Computed values

1. reaction of H3PO4 with Si(OH)3–OSiH3 (model compound for SiO2) that cleaves the Si–O linkage in aqueous solution, 1 M etchant, 3 more waters treated explicitly, associative channel, distinct from the lowest-lying path found: DLPNO-CCSD(T)/CBS//B3LYP-D4 plus ωB97M-V/SMD solvation (remark: this method missed its lab check) Gibbs energy barrier at 25 °C (largest rise from the reactants or any minimum reached first) 100.7 kJ/mol